Mg on Hf's site next to Y on Hf's site in monoclinic HfO2 (P21/c) (charge 0, spin 1/2, about C1 symmetry, nucleus: Mg with 6 O at 1.98 to 2.30 Å, part of the defect, 2.3 Å from the atom with the most spin) was studied in DD-PBE0 on HSE06 geometries (remark: the sign means little, as η is near 1), where its quadrupole coupling eQVzz/h of ²⁵Mg equals -4.90 MHz.
Within r²SCAN+rVV10, the reaction HCl(g) → HCl(surface, split or whole) on β-Si<sub>3</sub>N<sub>4</sub>(10-10) terminated with 4.5 NH<sub>2</sub> and 4.5 NH per nm², at an adsorbed HCl coverage of 0.8 per nm² (1.32 nm^2 surface supercell) (remark: not checked against measurements) is found to have a mean reaction energy (from zero up to this coverage) of -1.52 eV.
the ionization equilibrium [Sn(HSO<sub>4</sub>)(H<sub>2</sub>O)<sub>4</sub>]⁺ ⇌ H⁺ + [Sn(SO<sub>4</sub>)(H<sub>2</sub>O)<sub>3</sub>] + H<sub>2</sub>O in aqueous media (ligand, in any protonation state: sulfate) was studied in ωB97M-V/SMD//B3LYP-D4 with no outer waters and a literature proton hydration energy (remark: this method missed its lab check; the method's mean absolute error on like measurements is 4.1 log units), where its pKa at 25 °C equals -8.4 and its standard Gibbs energy of reaction at 25 °C equals -47.7 kJ/mol.
the second transition state in the aqueous cleavage of the Si-H bond of Si-H at a corner of a ten-atom cage cut from silicon and capped with H, as on a (111) face (a cluster model of silicon) by water (helped by H3PO4) (3 further explicit waters, etchant at 1 mol/L, associative path; at this point: Si-H breaks and 2 H transfers) was studied in ωB97M-V/SMD//B3LYP-D4, where its Si-H Wiberg bond order (bond to the leaving group) equals 0.39, its intrinsic atomic orbital charge on the central Si equals 0.51 e and its intrinsic atomic orbital charge on the leaving H equals -0.29 e.
Within r²SCAN, an O atom (bonded to 3 In and 1 Zn; 3.14 Å from the defect) at interstitial H (charge -1; as H on metal; nearest metals In at 1.9 Å, In at 2.0 Å, Zn at 2.7 Å, Ga at 2.9 Å and In at 3.4 Å) in amorphous In-Ga-Zn oxide (In:Ga:Zn = 3:1:1) (remark: not checked against measurements; a learned potential made the glass; usually not the lowest form at this charge; without the cell's charged background, about 0.2 eV higher per unit of positive charge; with the core hole its sign may differ) is found to have an initial-state O 1s binding-energy shift (relative to its element's mean in the defect-free film) of 0.32 eV and an initial-state O 1s binding-energy shift (relative to the same atom without the defect) of -0.07 eV.
the elementary step SiH<sub>4</sub>* + F* ⟶ SiH<sub>3</sub>* + HF* on F-precovered Mo(321) at 10.8 F per nm² (cell cross-section 1.11 nm^2) was studied in rev-vdW-DF2 (remark: this method missed its lab check on clean surfaces' barriers; the layer rearranges into a higher form than its reference, and a lower one may exist; an adsorbed state may be short-lived; it may split as it lands), where its activation barrier from the separately adsorbed reactants equals 1.50 eV.
Beryllium replacing aluminum neighboring beryllium replacing aluminum in wurtzite AlN (charge -1, spin 1/2, about Cs symmetry, nucleus: N with 1 Be at 1.84 Å and 3 Al at 1.86 Å, 2.75 Å from the atom with the most spin) was studied in HSE, where its isotropic ¹⁴N hyperfine coupling a equals 10.2 MHz, its axial ¹⁴N hyperfine coupling b (A∥ = a + 2b) equals 3.66 MHz, its quadrupole coupling eQVzz/h of ¹⁴N equals 0.45 MHz, its field-gradient asymmetry η equals 0.32, its net spin on the atom (in its Voronoi cell) equals 0.068 electrons and its net s spin on the atom (in its PAW sphere) equals 0.004 electrons.
the reaction Al(CH3CH(CH2)CH3)2(iPr-amd)* → Al(CH3CH(CH2)CH3)2* + iPr-amd* on Al/Cu-terminated θ-CuAl2(101) (iPr-amd: N,N'-diisopropylacetamidinate) was studied in harmonic transition-state theory on r²SCAN+rVV10//rev-vdW-DF2 (remark: the same calculation in rev-vdW-DF2 missed its lab check on barriers; the surface itself rearranges), where its log10 of the forward rate constant in s⁻¹ (200 °C) equals 8.2, its log10 of the forward rate constant in s⁻¹ (300 °C) equals 9.1, its log10 of the forward rate constant in s⁻¹ (400 °C) equals 9.7, its log10 of the backward rate constant in s⁻¹ (300 °C, per site at unit coverages) equals 4.0 and its log10 of the reaction probability per collision from the gas (300 °C) equals -0.9.
Within HSE, Li on Ga's site next to interstitial Li in wurtzite GaN (P63mc) (charge +1, spin 1, about Cs symmetry, nucleus: Ga with 4 N at 1.91 to 1.98 Å and 1 Li at 2.63 Å, 1.98 Å from the atom with the most spin, mean of 2 alike) (remark: the isotropic part lacks core polarization) is found to have a principal ⁶⁹Ga hyperfine value (smallest in size) of -45.7 MHz, a principal ⁶⁹Ga hyperfine value (middle in size) of -48.3 MHz and a principal ⁶⁹Ga hyperfine value (largest in size) of -48.7 MHz.
Ir(acac)3* → Ir(acac)2* + acac* on Al-precovered Ir(211) (4.4 Al/nm²) (1.82 nm² cell, acac: acetylacetonate) was studied in harmonic transition-state theory on rev-vdW-DF2 (remark: this method missed its lab check on clean surfaces' barriers; DFT didn't follow the whole path; may be too fast, as any rise to the separated fragments isn't counted), where its log10 of the forward rate constant in s⁻¹ (200 °C) equals 4.8, its log10 of the forward rate constant in s⁻¹ (300 °C) equals 6.7, its log10 of the forward rate constant in s⁻¹ (400 °C) equals 8.1 and its log10 of the reaction probability per collision from the gas (300 °C) equals 0.0.
Si dangling bond back-bonded to two Si and one O near the HfSiO<sub>4</sub>/Si(001) interface (0.7 Å into the Si from interface 1, the upper (001) face of Si against HfSiO4, total charge 0, reaction: Si-H + HF → Si-F + H2) was studied in HISS (remark: one path at one site in one model; not checked against measurements), where its energy of the initial state relative to the neutral passivated site alone and HF in the gas equals 0.20 eV, its energy of the transition state relative to the neutral passivated site alone and HF in the gas equals 0.84 eV, its energy of the final state relative to the neutral passivated site alone and HF in the gas equals -0.84 eV and its reaction energy from separated reactants to separated products equals -1.12 eV.
Co on Hf's site in HfSiO4 (I41/amd) (charge -2, spin 3/2, about Cs symmetry, nucleus: O with 1 Si at 1.60 Å, 1 Co at 2.05 Å and 1 Hf at 2.16 Å, 2.05 Å from the atom with the most spin) was studied in DD-PBE0 on HSE06 geometries, where its isotropic ¹⁷O hyperfine coupling a equals -16.2 MHz, its axial ¹⁷O hyperfine coupling b (A∥ = a + 2b) equals -2.16 MHz and its net spin on the atom (in its Voronoi cell) equals 0.029 electrons.
Within harmonic transition-state theory on rev-vdW-DF2, the reaction Zr(C2H4)Br3* → ZrBr3* + C2H4* on Al-terminated D023-ZrAl3(110) (remark: this method missed its lab check on barriers) is found to have a log10 of the forward rate constant in s⁻¹ (200 °C) of 3.8, a log10 of the forward rate constant in s⁻¹ (300 °C) of 5.5, a log10 of the forward rate constant in s⁻¹ (400 °C) of 6.6 and a log10 of the backward rate constant in s⁻¹ (300 °C, per site at unit coverages) of 9.3.
Within DD-RSH-CAM, vanadium replacing aluminum in MgAl<sub>2</sub>O<sub>4</sub> spinel (remark: this method missed its lab check on levels) is found to have an emission width at 300 K (electron capture at charge +1) of 0.84 eV.
Zn on Ga's site next to interstitial H in zinc-blende GaP (F-43m) (charge -1, spin 1/2, about Cs symmetry, nucleus: P with 4 Ga at 2.36 to 2.38 Å, 2.38 Å from the atom with the most spin) was studied in DD-PBE0 on HSE06 geometries (remark: this charge is never the stable one), where its net spin on the atom (in its Voronoi cell) equals 0.055 electrons.
Within r²SCAN, Li migration by the vacancy mechanism in Re (P63/mmc) (on Re's site, paired with a vacancy of Re) (remark: not checked against measurements) is found to have a migration barrier (in all three dimensions) of 1.70 eV, a top of the highest hop in which the guest moves (above the lowest guest-vacancy pair) of 0.90 eV and a solute-vacancy binding energy (positive if they attract) of 0.17 eV.